Simulation summary

ZnGaON [Pmc2₁, no. 26]; r2SCAN; bulk modulus B: 168 GPa
type-I clathrate tin; r2SCAN; bulk modulus B: 37 GPa [lab value: Sn (I41/amd): bulk modulus = 52.9 GPa]
Sr₂La₂CoFeO₈ [Pm, no. 6]; r2SCAN+U; largest sphere-integrated spin magnetic moment: 3.79 μB
ZrPd₁₂Au₆ [R-3, no. 148]; r2SCAN; Drude plasma frequency: 3.77 eV; root-mean-square Fermi velocity: 5.06 ×10⁵ m/s; bulk resistivity × electron mean free path: 20.0 ×10⁻¹⁶ Ω m²; ħω_p,min: 3.11 eV; Drude plasma energy (maximum over directions): 4.82 eV; ρ × λ (best axis): 12.4 ×10⁻¹⁶ Ω m²
BaSn(IO₃)₆ [R3, no. 146]; r2SCAN; mean Bader charge on barium atoms: 1.73 e; mean Bader charge on tin atoms: 2.65 e; mean Bader charge on iodine atoms: 2.71 e; mean Bader charge on oxygen atoms: -1.15 e
ZnInBr₃ [P1, no. 1]; r2SCAN+rVV10; formation enthalpy: -0.88 eV atom⁻¹
Mg6PtAg3 [P21/m]; r2SCAN; average QTAIM atomic volume of Mg: 6.6 Å^3; average QTAIM atomic volume of Pt: 41.4 Å^3; average QTAIM atomic volume of Ag: 33.1 Å^3
InSn₃Bi [P2₁/m, no. 11]; r2SCAN+rVV10; crystal density: 7.84 g/cm3
Sc₅NbZn₄ [P4/mmm, no. 123]; r2SCAN; reflectivity for light of wavelength 450 nm: 48 %; reflectivity for light of wavelength 550 nm: 47 %; reflectivity for light of wavelength 633 nm: 48 %; reflectivity for light of wavelength 650 nm: 49 %
InCrF₆ [R-3, no. 148]; r2SCAN + SOC; orbital magnetic moment of chromium with spins along c: -0.028 μB; Cr orbital moment for magnetization along the a axis: -0.028 μB
TiPd4Au2 [C2/m]; r2SCAN; nearest-neighbour Pd–Pd distance: 2.72 Å; distance between the nearest titanium and palladium atoms: 2.73 Å; distance between the nearest palladium and gold atoms: 2.78 Å
Ag2ScAsSe4 [Imma]; r2SCAN; average QTAIM atomic volume of Ag: 19.2 Å^3; average QTAIM atomic volume of Sc: 10.9 Å^3; average QTAIM atomic volume of As: 17.7 Å^3; average QTAIM atomic volume of Se: 26.6 Å^3
CsThTe₂Br [P2₁/m, no. 11]; r2SCAN+rVV10; average electron effective mass: 0.86 mₑ
Zr₄CuSnC₂ [P-6m2, no. 187]; r2SCAN; CIELAB lightness L*: 75; a* value: -3; CIELAB b*: 4; CIE 1976 a,b chroma: 5
CdSeO₃ (cadmium selenite) [Pnma, no. 62]; r2SCAN; 4d orbital population per Cd atom (occupied states): 9.9; Cd 4d-band center vs. VBM (occupied states): -6.45 eV; 4p orbital population per Se atom (occupied states): 2.1; Se 4p-band center vs. VBM (occupied states): -4.70 eV; 2p orbital population per O atom (occupied states): 5.0; O 2p-band center vs. VBM (occupied states): -2.72 eV
Ca₄Sn₅Ge₂ [P2/m, no. 10]; r2SCAN; imaginary part of the interband dielectric function at 3 eV: 11; imaginary part of the interband dielectric function at 5 eV: 5.5
V₄Rh₄Ir₅ [I4/m, no. 87]; r2SCAN; imaginary part of the interband dielectric function at 0.5 eV: 135; imaginary part of the interband dielectric function at 0.75 eV: 82; imaginary part of the interband dielectric function at 1 eV: 68; imaginary part of the interband dielectric function at 1.25 eV: 61; imaginary part of the interband dielectric function at 1.5 eV: 56; imaginary part of the interband dielectric function at 2 eV: 48
Ti₂TaGe [P4/mmm, no. 123]; r2SCAN; Ti 3d partial density of states at the Fermi level per eV per Ti atom: 0.96; Ta 5d partial density of states at the Fermi level per eV per Ta atom: 0.72; Ge 4s partial density of states at the Fermi level per eV per Ge atom: 0.012; Ge 4p partial density of states at the Fermi level per eV per Ge atom: 0.23
Cs₂TlVSe₄ [I-42m, no. 121]; r2SCAN+rVV10; effective mass of electrons in the (001) plane: 1.9 mₑ; electron mass parallel to the c-axis: 1.3 mₑ
Nb₄InSiC₂ [P-6m2, no. 187]; r2SCAN; unscreened Drude plasma frequency ħω_p: 3.49 eV; minimum unscreened plasma energy over polarizations: 2.30 eV; lowest-energy plasmon: 18.40 eV; total solar absorptance of an opaque surface: 45 %; visible light transmission (VLT) through a 10 nm film: 21 %; energy width ΔE of the hyperbolic window: 0.00 eV
Ca2Rh4GaGe3 [P-4m2]; r2SCAN; formation enthalpy: -0.81 eV atom⁻¹
Sr₃ScRu₂O₉ [P-3m1, no. 164]; r2SCAN; 3d orbital population per Sc atom (occupied states): 1.3; EF-referenced center of mass of the occupied Sc 3d partial DOS: -4.31 eV; 4d orbital population per Ru atom (occupied states): 5.7; EF-referenced center of mass of the occupied Ru 4d partial DOS: -4.56 eV; 2p orbital population per O atom (occupied states): 5.0; EF-referenced center of mass of the occupied O 2p partial DOS: -3.86 eV
Na₂CdInO₄ [P2/m, no. 10]; HSE06; calculated single-spin-channel band gap: 3.89 eV
C₇H₈CuIN₂O₂ [P-1, no. 2]; r2SCAN+rVV10; bulk modulus B: 17 GPa
ScAm(BO₃)₂ [R-3, no. 148]; r2SCAN; absolute local spin moment on Am including SOC: 5.34 μB; net spin moment μS from a spin-orbit calculation: 5.85 μB per formula unit
Sc2MgPd4Zn [R-3m]; r2SCAN; Sc 3d partial density of states at the Fermi level per eV per Sc atom: 0.83; Pd 4d partial density of states at the Fermi level per eV per Pd atom: 0.19; Zn 3d partial density of states at the Fermi level per eV per Zn atom: 0.007
CsLiCuP [R3m, no. 160]; HSE06; calculated minimum direct energy gap: 0.22 eV; calculated Eg^SOC: 0.21 eV; calculated lowest direct energy gap with spin–orbit effects: 0.21 eV
TiMoTe₃F [P3m1, no. 156]; r2SCAN+rVV10; average electron effective mass: 1.40 mₑ
ScHf₂In₃ [P4/mmm, no. 123]; r2SCAN; bulk modulus B: 94 GPa
TiVFe2 [Fm-3m]; r2SCAN; imaginary part of the interband dielectric function at 3 eV: 17; imaginary part of the interband dielectric function at 5 eV: 9.3
La₂CuGaSe₅ [Cmc2₁, no. 36]; r2SCAN+rVV10; volume per atom: 24.3 Å^3/atom
Sc₃Ag₄Sn₄ [Immm, no. 71]; r2SCAN; distance between the nearest silver and tin atoms: 2.68 Å; distance between the nearest scandium and tin atoms: 3.12 Å; distance between the nearest scandium and silver atoms: 3.19 Å